{"formula": "Ru4VZr3", "sg": "Im-3m", "xc": "SevenNet-0 (machine-learned potential)", "polycrystalline transverse sound velocity [km/s]": 1.942, "Debye temperature from elastic constants [K]": 256.3}
{"formula": "BaSrMg4In2Ga2", "sg": "Amm2", "xc": "PET-MAD-S 1.6 (machine-learned potential)", "polycrystalline transverse sound velocity [km/s]": 2.283, "Debye temperature from elastic constants [K]": 251.4}
{"formula": "InScTe3", "sg": "P21/m", "xc": "GGA-PBEsol", "polycrystalline transverse sound velocity [km/s]": 1.498, "Debye temperature from elastic constants [K]": 156.0}
{"formula": "KAgAu2Se2", "sg": "C2/m", "xc": "GGA-PBEsol", "polycrystalline transverse sound velocity [km/s]": 1.069, "Debye temperature from elastic constants [K]": 117.9}
{"formula": "Fr3At2IBr3Cl3", "sg": "Cm", "xc": "GGA-PBEsol", "polycrystalline transverse sound velocity [km/s]": 0.991, "Debye temperature from elastic constants [K]": 97.61}
{"formula": "AuMgRbSe2", "sg": "P2/c", "xc": "GGA-PBEsol", "remark": "doubtful: it relaxed to a cell whose proportions differ from the given one's by over 8%", "polycrystalline transverse sound velocity [km/s]": 1.145, "Debye temperature from elastic constants [K]": 127.1}
{"formula": "Lu3LaN2Se2F2", "sg": "Cm", "xc": "PET-MAD-S 1.6 (machine-learned potential)", "polycrystalline transverse sound velocity [km/s]": 2.118, "Debye temperature from elastic constants [K]": 264.1}
{"formula": "Cu2BeBr2Cl2", "sg": "Fmm2", "xc": "PET-OMat-S+D3(BJ) (machine-learned potential)", "polycrystalline transverse sound velocity [km/s]": 1.738, "Debye temperature from elastic constants [K]": 210.4}
{"formula": "Ni7CoTi4", "sg": "P2/m", "xc": "GGA-PBEsol", "polycrystalline transverse sound velocity [km/s]": 3.726, "Debye temperature from elastic constants [K]": 539.6}
{"formula": "La2YScO8", "sg": "Cm", "xc": "MACE-MPA-0+D3(BJ) (machine-learned potential)", "polycrystalline transverse sound velocity [km/s]": 2.775, "Debye temperature from elastic constants [K]": 389.8}
{"formula": "PbRbSbBr4Cl2", "sg": "C2", "xc": "PET-MAD-S 1.6 (machine-learned potential)", "polycrystalline transverse sound velocity [km/s]": 0.919, "Debye temperature from elastic constants [K]": 90.88}
{"formula": "ordered Ba0.5Sr2.5MgAg2", "sg": "I4/mmm", "xc": "PET-MAD-S 1.6 (machine-learned potential)", "polycrystalline transverse sound velocity [km/s]": 1.726, "Debye temperature from elastic constants [K]": 179.9}